DFT-LDA predicts that Hf0.5Zr0.5O2:Dy (Pca2₁, 18.8% cation-site substitution, 4.69% of O sites vacant for charge balance) (stress-free, one quasi-random Hf13Zr13Dy6O61 cell, single domain, axis 1 the long one and 3 along the polarization as counted from fluorite) (remark: not checked against measurements; the polar phase is strongly distorted; a more distorted form of the stress-free polar phase is lower; uncertain, as one strain is very soft) has a piezoelectric modulus d31 of 11.7 pm/V, a piezoelectric modulus d32 of -1.7 pm/V, a piezoelectric modulus d15 of 8.8 pm/V and a piezoelectric modulus d24 of 13.7 pm/V. DFT (PBEsol) gives Hf0.5Zr0.5O2 in the polar orthorhombic Pca2_1 structure with Al replacing 6.25% and Gd replacing 6.25% of the cations, charge-balanced by vacancies on 3.12% of the O sites (stress-free, one quasi-random Hf14Zr14Al2Gd2O62 cell, single domain, axis 1 the long one and 3 along the polarization as counted from fluorite) (remark: not checked against measurements; uncertain, as one strain is very soft) a piezoelectric modulus d31 of 1.7 pm/V, a piezoelectric modulus d32 of -2.6 pm/V, a piezoelectric modulus d15 of -4.4 pm/V and a piezoelectric modulus d24 of 22.1 pm/V. DFT-LDA predicts that Ti-substituted wurtzite Al0.75Sc0.25N (cation-site fraction 12.5%) with compensating cation vacancies (cation-site fraction 4.17%) (stress-free, one quasi-random Al28Sc12Ti6N48 cell, single domain) (remark: the same calculation in r2SCAN+rVV10 missed its lab check; uncertain, as one strain is very soft) has a piezoelectric modulus d31 of -124.9 pm/V and a piezoelectric modulus d15 of -1.0 pm/V. DFT (PBEsol) gives wurtzite Zn0.67Mg0.33O with Sn on 4.17% of the cation sites and compensating vacancies on 4.17% of the cation sites (stress-free, one quasi-random Zn28Mg16Sn2O48 cell, single domain) (remark: the same calculation in r2SCAN+rVV10 missed its lab check) a piezoelectric modulus d31 of -23.0 pm/V and a piezoelectric modulus d15 of -9.1 pm/V. r²SCAN+rVV10 gives polar Pca2₁ ZrO2 with cation-site fractions of 9.38% Y and 9.38% V (stress-free, one quasi-random Zr26Y3V3O64 cell, single domain, axis 1 the long one and 3 along the polarization as counted from fluorite) (remark: not checked against measurements; the polar phase is strongly distorted; uncertain, as one strain is very soft) a piezoelectric modulus d31 of -99.4 pm/V, a piezoelectric modulus d32 of -94.6 pm/V, a piezoelectric modulus d15 of -673.4 pm/V and a piezoelectric modulus d24 of -77.4 pm/V. DFT (PBEsol) predicts that HfO2 in the polar orthorhombic Pca2_1 structure with Gd replacing 12.5% and Si replacing 6.25% of the cations, charge-balanced by vacancies on 3.12% of the O sites (stress-free, one quasi-random Hf26Gd4Si2O62 cell, single domain, axis 1 the long one and 3 along the polarization as counted from fluorite) (remark: not checked against measurements; the polar phase is strongly distorted) has a piezoelectric modulus d31 of -119.0 pm/V, a piezoelectric modulus d32 of -29.1 pm/V, a piezoelectric modulus d15 of 6.8 pm/V and a piezoelectric modulus d24 of -21.0 pm/V. hybrid DFT (HSE06) predicts that wurtzite GaN with 20.8% B on the cation sublattice (stress-free, one quasi-random Ga38B10N48 cell, single domain) (remark: the same calculation in r2SCAN+rVV10 missed its lab check) has a piezoelectric modulus d31 of -1.0 pm/V and a piezoelectric modulus d15 of -2.1 pm/V. DFT-LDA predicts that wurtzite AlN with 33.3% Sb on the cation sublattice (stress-free, one quasi-random Al32Sb16N48 cell, single domain) (remark: the same calculation in r2SCAN+rVV10 missed its lab check; the gap is narrow, which makes responses unsure) has a piezoelectric modulus d31 of -0.7 pm/V and a piezoelectric modulus d15 of 0.9 pm/V.